With r²SCAN+rVV10, we obtain for α-NbO2 a static relative permittivity of 31.8. Measurements on NbO2 (I41/a) find a static permittivity of 28 (low-temperature phase (distorted rutile), in the basal plane, 298 K, IR reflectance oscillator fit).